DFT results

r2SCAN-D4//ωB97X-D3(BJ) gives gaseous MoCl(NMe2) (name: chloro(dimethylamido)molybdenum) (remark: not checked against measurements; a ground state's spin is unsure) an adiabatic EA of 1.01 eV and a vertical photodetachment energy of the anion of 1.28 eV.
HSE06 predicts that an interstitial H atom (H(i)) in zircon (ZrSiO4) (energetically preferred configuration in each charge state) (remark: not checked against measurements) has a relaxation volume in charge state -1 with the Fermi level at the valence band maximum of 2.9 Å³, a relaxation volume in charge state -1 with the Fermi level at the conduction band minimum of -1.6 Å³, a slope of defect formation energy vs. (001) biaxial tensile strain, charge state -1, Fermi level at VBM of 20 meV/%, a dE_f/dε for uniaxial stress ∥ [100] (ε > 0 in tension, q = -1, E_F = E_VBM, min. over orientations) of -12 meV/% and a formation energy change per unit tensile strain under [100] uniaxial stress, highest value over orientations, q = -1, E_F at the valence band maximum of 31 meV/%.
r2SCAN predicts that hydrogen interstitial (H_i) in a-In-Ga-Zn-O with In:Ga:Zn = 2:3:1 (H attached to both Ga (1.62 Å) and Zn (1.68 Å), 2.34 Å from the closest O, charge state q = -1) (remark: a learned potential made the glass; this method's wavenumbers just missed their lab check) has a harmonic ν_max of H of 1874 cm-1 and a Q_B(H) of -0.43 e.
PBEsol on r2SCAN geometries predicts that an Al atom inserted into amorphous SiO2 (0 charge state, average over supercells) (remark: not checked against measurements; a learned potential made the glass; a lower path may be missing; charge or spin leaves the guest in some cells) has a barrier for 10 Å migration out of its deepest site of 2.22 eV.
ωB97M-V//ωB97X-D3(BJ) gives the gas-phase dissociation cyclohexene⁺ → C6H9⁺ (SMILES [CH]1C=CCCC1) + H (remark: not checked against measurements) a dissociation energy (T = 0 K) of 1.79 eV.
PBEsol predicts that zinc-blende InAs (remark: the host's gap nearly or wholly closes in this functional) has an As self-force constant (same in all directions) of 9.1 eV/Å².
LDA gives O-deficient, Ca-doped monoclinic Hf0.5Zr0.5O2 (P21/c), 3.12% of cation sites holding Ca and 1.56% of O sites empty for charge neutrality (epitaxially strained to the (001) plane of the polar phase at +2% biaxial strain, in its own lowest-energy orientation, single Zr16Hf15CaO63 SQS) (remark: not checked against measurements) a ΔE relative to the polar Pca2_1 film of -68.9 meV per formula unit.
PBEsol predicts that polar orthorhombic (Pca21) ZrO2 with Sc on 6.25% of the cation sites, compensating vacancies on 1.56% of the O sites and uncompensated vacancies on 1.56% of the O sites (stress-free, one quasi-random Zr30Sc2O62 cell, single domain, axis 1 the long one and 3 along the polarization as counted from fluorite) (remark: not checked against measurements) has a piezoelectric coefficient d33 of -3.0 pm/V, a piezoelectric coefficient d31 of -1.1 pm/V, a piezoelectric coefficient d32 of -2.8 pm/V, a piezoelectric coefficient d15 of -2.2 pm/V, a piezoelectric coefficient d24 of 11.0 pm/V and a clamped-film piezoelectric coefficient d33,f along c of -4.29 pm/V.
r2SCAN predicts that the Σ59 (553)[1-10] symmetric tilt grain boundary in CsCl-type RuAl has a min. Al-Al interatomic distance, d_min of 2.51 angstrom, a minimum Al-Ru distance of 2.33 angstrom and a min. Ru-Ru interatomic distance, d_min of 2.49 angstrom.
HSE06 ΔSCF on r2SCAN+rVV10 geometries gives an O atom (in ClMoO2; bonded to Mo; accepting an H bond from O; one of 2 alike) of the adsorbed product of the step O-H* + MoO2Cl2 → O-MoO2Cl* + HCl on Si0.5Ge0.5(100), with OH on each dimer's Si and H on its Ge, on alternate sides of the row (coverage 0.82 per nm²) (remark: not checked against measurements; one random arrangement of the alloy; the product may have lower forms; less sure, as electrons probably drifted into a level that the hole pulls down) an O 1s core-electron binding energy shift (ΔCEBE) relative to O bound to Mo in an isolated MoO2Cl2 molecule of -2.78 eV.
RPBE on rescaled rev-vdW-DF2 geometries predicts that Ge in place of one Pd atom in the top plane of the Pd(111) surface (remark: the same calculation in rev-vdW-DF2 missed its lab check on pure metals) has an energy to replace one palladium atom with germanium using the elemental solids as reservoirs of -1.91 eV and an E_segr from a like site at 4.5 Å depth to this site (negative if exothermic) of -0.29 eV.
LAK + Boltzmann transport predicts that Si-terminated fluorite CoSi2(111) with one adsorbed Ti atom per cell (cut with its top layer 0.77 Å above the next (Co) layer, 147 Å² surface cell) (remark: the same calculation in r2SCAN missed its lab check on pure metals) has a surface diffuseness 1 − p (0 = fully specular) of 0.561, a surface-scattering contribution to the resistivity–thickness product per surface, thick-film limit of 10.69 μΩ cm nm, an effective diffuse-scattering area per defect of 38.7 Å² and a rise in ρd above the clean-surface value, normalised to one defect per nm² of 7.37 μΩ cm nm.
HSE06 predicts that Sc on Nb's site in B-Nb2O5 (C2/c) (remark: a charge may not be stable) has a zero-phonon transition energy for electron capture by the q = -1 defect of 2.99 eV, a Franck-Condon shift d_FC for capture of an electron by a center of charge -1 of 1.63 eV, a mean phonon energy of the q → q − 1 electron-capture transition with q = -1 of 53 meV, a lower bound on the electron–phonon coupling strength (Huang–Rhys S) for electron capture at defect charge -1 of 30.8, a classical CC-diagram barrier to nonradiative electron trapping by a defect of charge -1 of 0.28 eV and a photoluminescence peak energy for radiative recombination of a conduction-band electron with the defect in charge state -1 of 1.35 eV.
r2SCAN-D4//ωB97X-D3(BJ) predicts that gaseous AlMe2(NH2) (name: amidodimethylaluminium) (remark: not checked against measurements; more diffuse functions might bind the anion more; the ion is at best metastable) has an adiabatic EA of -0.18 eV and a vertical photodetachment energy of the anion of 0.35 eV.
HSE06 on r2SCAN geometries gives an O atom (neighbours Ga at 1.85 Å (which has 4 O), Ga at 1.85 Å (4 O), Ga at 2.04 Å (6 O); 2.68 Å from the defect) at an O vacancy (charge +2; the missing O was bonded to 2 In and 1 Ga; nearest metals In at 2.4 Å, Ga at 2.6 Å, Ga at 2.8 Å, In at 3.0 Å and Ga at 3.2 Å) in In-Ga-Zn oxide (amorphous, 1:2:1 metal atomic ratio) (remark: such values missed their lab check; a learned potential made the glass) a ¹⁷O quadrupole coupling constant (C_Q) of 5.34 MHz and a η_Q of 0.77.
LAK on r2SCAN geometries gives an H atom (neighbours In at 1.82 Å (which has 5 O), In at 2.15 Å (5 O); nearest O at 2.75 and 2.76 Å) at interstitial H (charge -1; as H on metal; nearest metals In at 1.8 Å, In at 2.1 Å, In at 2.9 Å, In at 2.9 Å and In at 3.2 Å) in In-Ga-Zn oxide (amorphous, 10:1:1 metal atomic ratio) (remark: such values missed their lab check, which had only other elements; a learned potential made the glass; usually not the lowest form at this charge) a ²H QCC (C_Q) of 0.053 MHz and a η_Q of 0.30.